Simulation summary

Pu2Zn17 [R-3m]; r2SCAN; shortest Zn–Zn distance: 2.54 angstrom; nearest-neighbour bond length d(Pu–Zn): 3.09 angstrom